Calculated properties

r2SCAN predicts that cubic Laves phase Al₂La (space group Fd-3m, No. 227) has an energy of formation of -0.55 eV per atom. Experiment gives it a formation enthalpy of -150.7 kJ/mol, or -0.5206 eV/atom.
SevenNet-0 (machine-learned potential) gives monoclinic ordered Hf₀.₅Zr₀.₅O₂ (space group P2₁/c, No. 14) an energy of formation of -3.45 eV per atom.
PBEsol predicts that Pb3WS6 (space group Fm-3m) has an energy of formation of -0.07 eV per atom.
revPBE gives trigonal Mg₆Se₅Te (space group P3m1, No. 156) (remark: doubtful: it includes the strain energy of another functional's geometry) an energy of formation of -1.17 eV per atom.
LDA predicts that orthorhombic BaCaO₆Zr₂ (space group Amm2, No. 38) has an energy of formation of -3.63 eV per atom.
PBE gives In2Ga3As5 (space group R3m) an energy of formation of -0.28 eV per atom.
PBE gives orthorhombic HfN₃Zr₂ (space group Immm, No. 71) an energy of formation of -1.80 eV per atom.
PBE+U gives monoclinic BaF₁₆Ni₄Sr₃ (space group Cm, No. 8) an energy of formation of -3.28 eV per atom.
r2SCAN gives tetragonal AsTeTh (space group P4/nmm, No. 129) an energy of formation of -1.37 eV per atom.
optB88-vdW gives LiLaRu2O6 (space group Imm2) (remark: doubtful: it includes the strain energy of another functional's geometry) an energy of formation of -2.03 eV per atom.
r2SCAN gives orthorhombic AgCoSbSn (space group Pmn2₁, No. 31) (remark: doubtful: it includes the strain energy of another functional's geometry) an energy of formation of 0.21 eV per atom.
WC gives HfTi2N3 (space group I4/mmm) (remark: doubtful: it includes the strain energy of another functional's geometry) an energy of formation of -1.86 eV per atom.
PBE+D3(BJ) predicts that hexagonal ordered WS₀.₅Se₁.₅ (space group P-6m2, No. 187) has an energy of formation of -0.65 eV per atom.
LAK predicts that monoclinic GeO₈SiZr₂ (space group C2/m, No. 12) has an energy of formation of -2.92 eV per atom.
PBE gives YTe (space group P-6m2) an energy of formation of -1.30 eV per atom.
PBE predicts that 2H-Si₀.₅Ge₀.₅ has an energy of formation of 0.04 eV per atom.